Computed values

crystal & space group & case & functional & remark & result \\
\hline
Al$_4$Cu$_5$ & I4/mmm, No. 139 & - & HSE12 & - & density of electronic states g(E) within roughly 0.4 eV on either side of the Fermi level 0.216 states/eV per atom \\
CrTa$_5$ & Cmmm, No. 65 & - & r2SCAN+rVV10 & - & density of electronic states g(E) within roughly 0.4 eV on either side of the Fermi level 1.101 states/eV per atom \\
Ag$_4$Al$_3$La$_2$Zn & C222, No. 21 & - & vdW-DF2 & - & density of electronic states g(E) within roughly 0.4 eV on either side of the Fermi level 0.686 states/eV per atom \\
HfZr3N2 & Cmmm & - & r²SCAN & - & density of electronic states g(E) within roughly 0.4 eV on either side of the Fermi level 0.439 states/eV per atom \\
In5AlN3As3 & Cm & Se substituting for As (site 2 of 3), 1 in 9 & r²SCAN & - & density of electronic states g(E) within roughly 0.4 eV on either side of the Fermi level 0.087 states/eV per atom \\
Co$_2$FeNi$_2$ & I4mm, No. 107 & - & GGA-PBEsol & - & density of electronic states g(E) within roughly 0.4 eV on either side of the Fermi level 1.143 states/eV per atom; near-E$_F$ spin polarization -40.66 %; maximum local spin moment 2.515 μ_B \\
rock-salt niobium monocarbide & Fm$\bar{3}$m, No. 225 & substitutional rhodium impurity at the niobium site (Rh$_{Nb}$), 1 in 27 & HSE & - & density of electronic states g(E) within roughly 0.4 eV on either side of the Fermi level 0.326 states/eV per atom \\
BaGa$_4$Pd$_2$Pt & R$\bar{3}$m, No. 166 & substitutional indium impurity at the gallium site (In$_{Ga}$) (13-fold site), 1 in 16 & GGA-PBEsol & - & density of electronic states g(E) within roughly 0.4 eV on either side of the Fermi level 0.393 states/eV per atom \\
Ba$_3$CaSr$_2$ & Cmmm, No. 65 & neutral strontium self-interstitial (Sr$_{i}$), 24-atom cell & HSE & - & density of electronic states g(E) within roughly 0.4 eV on either side of the Fermi level 1.249 states/eV per atom \\
HfSi$_8$TiZr$_2$ & Amm2, No. 38 & substitutional tantalum impurity at the zirconium site (Ta$_{Zr}$), 16.7% Ta & r²SCAN & - & density of electronic states g(E) within roughly 0.4 eV on either side of the Fermi level 0.291 states/eV per atom \\
α-tantalum hemicarbide & - & substitutional gallium impurity at the tantalum site (Ga$_{Ta}$), 5.56% Ga & HSE & - & density of electronic states g(E) within roughly 0.4 eV on either side of the Fermi level 0.195 states/eV per atom \\
ordered Hf$_{0.25}$Zr$_{0.75}$N & C2/m, No. 12 & substitutional carbon impurity at the nitrogen site (C$_{N}$) (next to 1 Hf and 5 Zr), 25% C & GGA-PBEsol & - & density of electronic states g(E) within roughly 0.4 eV on either side of the Fermi level 0.281 states/eV per atom \\
AlCu$_4$La$_2$Sn$_3$ & C222, No. 21 & - & r²SCAN & - & density of electronic states g(E) within roughly 0.4 eV on either side of the Fermi level 0.374 states/eV per atom \\
CaFe$_4$O$_{12}$Sr$_3$ & Amm2, No. 38 & substitutional potassium impurity at the strontium site (K$_{Sr}$) (site 3 of 3), 1 in 6 & HSE & - & density of electronic states g(E) within roughly 0.4 eV on either side of the Fermi level 0.070 states/eV per atom; near-E$_F$ spin polarization 93.36 %; maximum local spin moment 3.543 μ_B \\
NiV & Pnma, No. 62 & substitutional cobalt impurity at the nickel site (Co$_{Ni}$) (11-fold site), 1 in 16 & GGA-PBEsol & - & density of electronic states g(E) within roughly 0.4 eV on either side of the Fermi level 1.024 states/eV per atom \\
Ag$_2$InSnTe$_4$ & I$\bar{4}$2m, No. 121 & substitutional titanium impurity at the tin site (Ti$_{Sn}$), 1 in 4 & GGA-PBEsol & - & density of electronic states g(E) within roughly 0.4 eV on either side of the Fermi level 0.287 states/eV per atom; near-E$_F$ spin polarization 15.39 %; total spin moment m$_s$ of the cell 0.888 μ_B; maximum local spin moment 0.688 μ_B \\
CaLaPt$_4$ & F$\bar{4}$3m, No. 216 & substitutional gold impurity at the platinum site (Au$_{Pt}$), 1 in 16 & OFR2 & - & density of electronic states g(E) within roughly 0.4 eV on either side of the Fermi level 0.551 states/eV per atom \\
AgBa$_8$Rh$_3$ & R$\bar{3}$m, No. 166 & - & GGA-PBEsol & - & density of electronic states g(E) within roughly 0.4 eV on either side of the Fermi level 0.613 states/eV per atom \\
MgIrRhAl & F-43m & - & LAK & doubtful & density of electronic states g(E) within roughly 0.4 eV on either side of the Fermi level 0.294 states/eV per atom \\
CN$_4$VW$_4$ & P3m1, No. 156 & substitutional fluorine impurity at the nitrogen site (F$_{N}$) (site 4 of 4), 1 in 16 & GGA-PBEsol & - & density of electronic states g(E) within roughly 0.4 eV on either side of the Fermi level 0.364 states/eV per atom \\
AgPtRh & P4/nmm, No. 129 & substitutional nickel impurity at the platinum site (Ni$_{Pt}$), 12.5% Ni & WC & - & density of electronic states g(E) within roughly 0.4 eV on either side of the Fermi level 1.003 states/eV per atom \\
Au$_3$BiSr$_2$ & Fmmm, No. 69 & - & HSE & - & density of electronic states g(E) within roughly 0.4 eV on either side of the Fermi level 0.242 states/eV per atom \\
BaP$_2$Pt & P2/m, No. 10 & substitutional nickel impurity at the platinum site (Ni$_{Pt}$), 1 in 8 & HSE & - & density of electronic states g(E) within roughly 0.4 eV on either side of the Fermi level 0.075 states/eV per atom \\
Ge5Si2C & Cmm2 & N substituting for C, 1 in 4 & r²SCAN & - & density of electronic states g(E) within roughly 0.4 eV on either side of the Fermi level 0.120 states/eV per atom \\